Simulation summary

Calculations on W3Nb3PtAg [Pmmm] with r²SCAN+SOC yield a formation energy of 0.12 eV atom⁻¹.

With PBE+D3(BJ), we obtain for Cs2Rb2NCl [Pm] (remark: doubtful: it includes the strain energy of another functional's geometry) a formation energy of -0.36 eV atom⁻¹.

Calculations on BiS4SbSn [I-4m2, No. 119] with rSCAN (remark: doubtful: it includes the strain energy of another functional's geometry) yield a formation energy of -0.26 eV atom⁻¹.

With PET-OMat-S (machine-learned potential), we obtain for CoPt2Si4Zr [Pm, No. 6] a formation energy of -0.55 eV atom⁻¹.

Calculations on C5Si4Sn [I-4m2, No. 119] with LDA (remark: doubtful: it includes the strain energy of another functional's geometry) yield a formation energy of 0.01 eV atom⁻¹.

Calculations on Au2HgSiTe4 [I-42m, No. 121] with GGA-PBE yield a formation energy of -0.09 eV atom⁻¹.

Calculations on HgLi2Pb [P63/mmc, No. 194] with WC yield a formation energy of -0.26 eV atom⁻¹.

Calculations on CdSnS2 [P4/nmm] with SevenNet-0 (machine-learned potential) (remark: doubtful: it includes the strain energy of another functional's geometry) yield a formation energy of -0.30 eV atom⁻¹.

With PBE+D3, we obtain for As2In7P5 [Imm2, No. 44] (ordering with Imm2 symmetry, 48% of pairs unlike) a formation energy of -0.25 eV atom⁻¹.

With LDA, we obtain for CNbOV [R3m, No. 160] a formation energy of -1.45 eV atom⁻¹.

With PET-OMAD-S (machine-learned potential), we obtain for ScGaAl6N8 [Pm] a formation energy of -1.38 eV atom⁻¹.

Calculations on Mo3NbTe8 [P-6m2, No. 187] with r²SCAN (remark: doubtful: it includes the strain energy of another functional's geometry) yield a formation energy of -0.36 eV atom⁻¹.

With LAK, we obtain for AgCo3Cu3Ni [P-6m2, No. 187] (remark: doubtful: it includes the strain energy of another functional's geometry) a formation energy of 0.29 eV atom⁻¹.

Calculations on Cd3In2O8Sn [Cm, No. 8] with MACE-MPA-0 (machine-learned potential) yield a formation energy of -1.46 eV atom⁻¹.

Calculations on In3STe2 [I4/mmm, No. 139] with MACE-MPA-0 (machine-learned potential) yield a formation energy of -0.32 eV atom⁻¹.

Calculations on Mn2NdSi2 [I4/mmm, No. 139] with PET-OMat-S (machine-learned potential) yield a formation energy of -0.60 eV atom⁻¹.

With PBE+D3(BJ), we obtain for AgAsBr4 [C2/m] a formation energy of -0.56 eV atom⁻¹.

Calculations on HfO8Si2Sn [Pmmm, No. 47] with MACE-MPA-0 (machine-learned potential) yield a formation energy of -2.64 eV atom⁻¹.

Calculations on Ge2NbNiSi2 [C2, No. 5] with GGA-PBEsol yield a formation energy of -0.10 eV atom⁻¹.

Calculations on GaIn2Te6Tl [P-6m2, No. 187] with GGA-PBEsol yield a formation energy of 0.04 eV atom⁻¹.

With SevenNet-l3i5 (machine-learned potential), we obtain for F3Mg2PSn [P4/mmm, No. 123] a formation energy of -1.88 eV atom⁻¹.

Calculations on Ga3Ge2 [P4/mbm] with MACE-MPA-0 (machine-learned potential) yield a formation energy of 0.15 eV atom⁻¹.

Calculations on MgO8Sc4Zn [F-43m, No. 216] with LDA (remark: doubtful: it includes the strain energy of another functional's geometry) yield a formation energy of -3.41 eV atom⁻¹.

Calculations on Ge3Sn3C2 [R3m] with revPBE yield a formation energy of 0.51 eV atom⁻¹.

Calculations on COZr2 [R-3m, No. 166] with MACE-MPA-0 (machine-learned potential) yield a formation energy of -1.84 eV atom⁻¹.

With r²SCAN, we obtain for Al2GaInO6 [P-3m1, No. 164] (remark: doubtful: it includes the strain energy of another functional's geometry) a formation energy of -2.63 eV atom⁻¹.

With PET-MAD-S 1.6 (machine-learned potential), we obtain for HfS [Fm-3m, No. 225] a formation energy of -1.33 eV atom⁻¹.

Calculations on Hf3N6Ti2W [Pm, No. 6] with r²SCAN (remark: doubtful: it includes the strain energy of another functional's geometry) yield a formation energy of -1.64 eV atom⁻¹.

Calculations on CaIrO3 [I4/mcm, No. 140] with GGA-PBEsol (remark: doubtful: it includes the strain energy of another functional's geometry) yield a formation energy of -1.65 eV atom⁻¹.

Calculations on As7Ga5In2 [Cm, No. 8] (ordering with Cm symmetry, 48% of pairs unlike) with PBEsol+D3(BJ) (remark: doubtful: it includes the strain energy of another functional's geometry) yield a formation energy of -0.19 eV atom⁻¹.

Calculations on Hf2O8TiV [P2, No. 3] with SCAN (remark: doubtful: it includes the strain energy of another functional's geometry) yield a formation energy of -3.43 eV atom⁻¹.

With LDA, we obtain for Mo3S8Ta [P-6m2, No. 187] (remark: doubtful: it includes the strain energy of another functional's geometry) a formation energy of -1.21 eV atom⁻¹.